First-principles data

[PET-OMat-S (machine-learned potential)] NbMo2Pt2Al6 in Cm: mean atomic volume = 15.6 Å³/atom